Calculated properties

## Al3 Cu2 (P-3m1, no. 164)
r2SCAN-L results
near-Fermi-level density of states (DOS, window half-width ≈ 0.2 eV): 0.233 states/eV per atom

## Be1 Se2 Te3 Zn4 (Cm, no. 8), at 1 GPa
DD-r2SCANH results
calculated band gap: 2.54 eV

## ordered InAs0.25Sb0.75 (R3m, no. 160)
PBEsol results
volume per atom: 33.0 Å3/atom

## As1 Li1 Zn1 (P63/mmc, no. 194)
PET-OMAD-S (machine-learned potential) results
bulk elastic modulus: 54 GPa